First-principles data

Within r²SCAN+rVV10, trigonal Na₃AmBi₂ in P3̄m1, no. 164 is found to have a magnitude of the Am spin magnetic moment with spin-orbit coupling of 6.37 μB.
Within r²SCAN, tetragonal V₂CoIr in P4/mmm, no. 123 is found to have a magnitude of the Co spin magnetic moment with spin-orbit coupling of 1.07 μB.
Within r²SCAN, orthorhombic YbOsO₃ in Cmcm, no. 63 is found to have a magnitude of the Yb spin magnetic moment with spin-orbit coupling of 0.46 μB, a magnitude of the Os spin magnetic moment with spin-orbit coupling of 0.61 μB and a total spin moment (SOC included) of 0.51 μB per formula unit.
RaY2CoO5 in Immm was studied in r²SCAN+U, where its magnitude of the Co spin magnetic moment with spin-orbit coupling equals 2.45 μB.
orthorhombic HfZr₃Co₄ in Pmmm, no. 47 was studied in r²SCAN, where its magnitude of the Hf spin magnetic moment with spin-orbit coupling equals 0.20 μB, its magnitude of the Zr spin magnetic moment with spin-orbit coupling equals 0.22 μB, its magnitude of the Co spin magnetic moment with spin-orbit coupling equals 1.49 μB and its total spin moment (SOC included) equals 3.94 μB per formula unit.
Within r²SCAN+U, cubic Ra₂MnThO₆ in Fm3̄m, no. 225 is found to have a magnitude of the Mn spin magnetic moment with spin-orbit coupling of 2.73 μB.
tetragonal V₂CuSn in P4/mmm, no. 123 was studied in r²SCAN, where its magnitude of the V spin magnetic moment with spin-orbit coupling equals 1.79 μB.
Within r²SCAN, Na2AcOsO6 in P21/c is found to have a magnitude of the Os spin magnetic moment with spin-orbit coupling of 0.40 μB and a total spin moment (SOC included) of 0.90 μB per formula unit.
Within r²SCAN, monoclinic Ac₃Os₂O₁₀ in C2/m, no. 12 is found to have a magnitude of the Os spin magnetic moment with spin-orbit coupling of 0.50 μB.
orthorhombic Cr₂Te₂BrCl in Pmm2, no. 25 was studied in r²SCAN+rVV10, where its magnitude of the Cr spin magnetic moment with spin-orbit coupling equals 3.03 μB, its magnitude of the Te spin magnetic moment with spin-orbit coupling equals 0.20 μB and its total spin moment (SOC included) equals 6.18 μB per formula unit.
tetragonal Sc₅Co₂PtIn₂ in P4/mbm, no. 127 was studied in r²SCAN, where its magnitude of the Co spin magnetic moment with spin-orbit coupling equals 0.77 μB and its total spin moment (SOC included) equals 0.73 μB per formula unit.
monoclinic Be₂NpI₈ in C2/m, no. 12 was studied in r²SCAN+rVV10, where its magnitude of the Np spin magnetic moment with spin-orbit coupling equals 3.04 μB.